Calculated properties

Al5AsSb4 [R3m], uniaxial strain ∥ [1-100]: +1% by r2SCAN meta-GGA -> calculated minimum direct band gap 0.761 eV
MoAuZn [P4mm] by MS1 -> average volume per atom 15.2 Å³/atom
CaClI [C2/m], uniaxial strain ∥ [001]: +3% by rVV10 -> average volume per atom 34.6 Å³/atom
HfTaNb [I4mm] by HSE06 hybrid DFT -> formation energy from the elements 0.08 eV per atom
Be2CdZn2S5 [R3m] by SevenNet-l3i5 (machine-learned potential) -> average volume per atom 18.9 Å³/atom
MgHg4STe4 [Imm2] by HISS -> calculated minimum direct band gap 0.635 eV, hole conductivity effective mass (directional harmonic mean) 0.144 m₀
Mg3RhAl3Si2 [P-62m] by DFT (PBEsol) -> average DOS within approximately ±0.2 eV of the Fermi level 0.387 states/eV per atom
Sc2AsSe [C2/m] by r2SCAN meta-GGA -> average volume per atom 20.5 Å³/atom
Ga2AlAsSb2 [I-4m2] by r2SCAN meta-GGA -> average volume per atom 21.8 Å³/atom
BaPdPbSi2 [I4mm] by rSCAN -> formation energy from the elements -0.40 eV per atom
TiNiCuSi2 [I-4m2], lattice fixed to that of ZrNiCuSi2 by DFT (PBEsol) -> average DOS within approximately ±0.2 eV of the Fermi level 0.383 states/eV per atom
TaNb3AsP3 [Cm] by DFT (PBEsol) -> formation energy from the elements -0.99 eV per atom
KGeP [P3m1] by DFT-LDA -> bulk modulus 42 GPa
FeCo2AlC [P4/mmm], (100) plane strained biaxially by -2% by DFT (PBEsol) -> average volume per atom 9.7 Å³/atom
AgCuTlInS4 [I-4] by PET-OMat-S (machine-learned potential) -> min. optical phonon freq. at Γ (imag. as negative) 41.26 cm^-1
WRu2Cu [Pmmm] by DFT (PBEsol) -> average DOS within approximately ±0.2 eV of the Fermi level 0.546 states/eV per atom, mean Fermi velocity ⟨v_F⟩ 3.590 10⁵ m/s, G_Hill 108.8 GPa, E_Hill 290.1 GPa, polarization-averaged intraband plasma energy 4.080 eV, Drude plasma frequency for light polarized in the basal plane 4.559 eV
La2FeAlO6 [I4/m] by SevenNet-0 (machine-learned potential) (remark: not the ground state; without LO-TO splitting) -> highest Γ-point phonon frequency 684 cm^-1
WTiMo2Te8 [Pmm2] by r2SCAN meta-GGA (remark: doubtful: it includes the strain energy of another functional's geometry) -> formation energy from the elements -0.32 eV per atom
tetragonal SnTiO3 by PET-OMAD-S (machine-learned potential) -> elastic tensor component C44 36.22 GPa, highest Γ-point phonon frequency of the simulation cell 826.3 cm^-1, isotropic Poisson ratio (VRH) 0.272, v_L (polycrystal) 5.043 km s⁻¹, S-wave velocity of the polycrystalline material 2.821 km s⁻¹, Debye characteristic temperature from elastic data 399.4 K
Au2CuSiTe4 [I-4] by DFT (PBEsol) -> calculated bandgap energy 0.00 eV
ZrHf2Se4Te2 [P3m1] by rVV10 -> elastic tensor component C33 43.03 GPa, elastic tensor component C44 11.45 GPa, isotropic Poisson ratio (VRH) 0.238
Ba2CdH6 [Fm-3m] by vdW-DF3-opt2 -> calculated bandgap energy 1.63 eV
ScZr4Zn [Cmmm] by DFT (PBEsol) -> formation energy from the elements -0.07 eV per atom
Li4NBr [R-3m] by PET-MAD-S 1.6 (machine-learned potential) -> min. optical phonon freq. at Γ (imag. as negative) 116.8 cm^-1
Cu8Ga [I4/mmm] by optPBE-vdW -> average volume per atom 12.5 Å³/atom
NbTiCN [R3m] by r2SCAN meta-GGA (remark: without LO-TO splitting) -> highest Γ-point phonon frequency 662 cm^-1
Cd2PbSiPAs3 [P1] by HSE06 hybrid DFT -> calculated bandgap energy 0.58 eV
La2PtAl3 [R-3m] by PET-MAD-S 1.6 (machine-learned potential) -> min. optical phonon freq. at Γ (imag. as negative) 72.08 cm^-1
W5Mo [P-3m1] by DFT (PBEsol) -> phonon-limited basal-plane resistivity at room temperature 5.107 uOhm cm, 300 K lattice-scattering resistivity along c 5.181 uOhm cm, λ_ep 0.296, electron mean free path at room temperature 16.60 nm
ScInGa2N4 [P3m1], pressure: 3 GPa by PET-OMat-S (machine-learned potential) -> average volume per atom 13.3 Å³/atom
hexacelsian (BaAl2Si2O8) [P-3] by r2SCAN meta-GGA (remark: without LO-TO splitting) -> highest Γ-point phonon frequency 1181 cm^-1
InAl2Sb3 [Pmn21] by DFT-LDA -> average volume per atom 30.0 Å³/atom